DFT results

When Mn<sub>4</sub>Pd<sub>7</sub>Au in P-1 is calculated with r2SCAN, the E<sub>form</sub> is -0.40 eV atom⁻¹. We ran r2SCAN on CaNiIn4 in Cmcm and found that its E<sub>form</sub> is -0.38 eV atom⁻¹. When Ca<sub>2</sub>PdBi<sub>2</sub> in C2/m is calculated with r2SCAN+rVV10, the E<sub>form</sub> is -0.81 eV atom⁻¹. We ran r2SCAN on AgAuF<sub>7</sub> in Pnma and found that its E<sub>form</sub> is -1.15 eV atom⁻¹. When Ca<sub>4</sub>CuIn<sub>12</sub> in Im-3m is calculated with r2SCAN, the E<sub>form</sub> is -0.38 eV atom⁻¹. We ran r2SCAN+U on CaCu<sub>3</sub>Fe<sub>2</sub>Sb<sub>2</sub>O<sub>12</sub> in Pn-3 and found that its E<sub>form</sub> is -1.64 eV atom⁻¹. When ZrCo<sub>6</sub>Ga<sub>6</sub> in Immm is calculated with r2SCAN, the E<sub>form</sub> is -0.29 eV atom⁻¹. We ran r2SCAN on Y<sub>3</sub>CoRh in P2<sub>1</sub>/m and found that its E<sub>form</sub> is -0.41 eV atom⁻¹. When TiNbCAs in P6<sub>3</sub>mc is calculated with r2SCAN, the E<sub>form</sub> is -0.92 eV atom⁻¹. When CaNi<sub>2</sub>(AsO<sub>4</sub>)<sub>2</sub> in R-3 is calculated with r2SCAN+U, the E<sub>form</sub> is -1.75 eV atom⁻¹. When KCuPdF<sub>6</sub> in P2 is calculated with r2SCAN, the E<sub>form</sub> is -1.95 eV atom⁻¹. We ran r2SCAN on Zr<sub>2</sub>MnSi<sub>2</sub> in P4/mbm and found that its E<sub>form</sub> is -0.78 eV atom⁻¹. When Tl2HgPuS4 in P2/m is calculated with r2SCAN+rVV10, the E<sub>form</sub> is -0.87 eV atom⁻¹. When SrPa4O10 in I4/mmm is calculated with r2SCAN, the E<sub>form</sub> is -3.84 eV atom⁻¹. We ran r2SCAN+rVV10 on CsSr<sub>2</sub>YBr<sub>8</sub> in P2/m and found that its E<sub>form</sub> is -2.20 eV atom⁻¹. We ran r2SCAN on Sr<sub>2</sub>Pd<sub>12</sub>Ge<sub>7</sub> in P-6 and found that its E<sub>form</sub> is -0.63 eV atom⁻¹. When Ti6Nb2Mo in P-3m1 is calculated with r2SCAN, the E<sub>form</sub> is 0.03 eV atom⁻¹. We ran r2SCAN on Sc2Ni in Fd-3m and found that its E<sub>form</sub> is -0.32 eV atom⁻¹. When V<sub>3</sub>Ir<sub>2</sub>Pt<sub>3</sub> in Immm is calculated with r2SCAN, the E<sub>form</sub> is -0.56 eV atom⁻¹. When Ag<sub>2</sub>Zn<sub>3</sub>Al in C2/c is calculated with r2SCAN, the E<sub>form</sub> is 0.00 eV atom⁻¹. When CaGa2Br6 in R3 is calculated with r2SCAN+rVV10, the E<sub>form</sub> is -1.32 eV atom⁻¹. We ran r2SCAN on KYP<sub>2</sub>O<sub>6</sub> in C2/c and found that its E<sub>form</sub> is -2.76 eV atom⁻¹. We ran r2SCAN on ordered Rb<sub>0.5</sub>Li<sub>0.5</sub>TbS<sub>2</sub> in Cmcm and found that its E<sub>form</sub> is -2.14 eV atom⁻¹. When Mg<sub>2</sub>FeTaO<sub>6</sub> in P2<sub>1</sub>/m is calculated with r2SCAN+U, the E<sub>form</sub> is -2.72 eV atom⁻¹.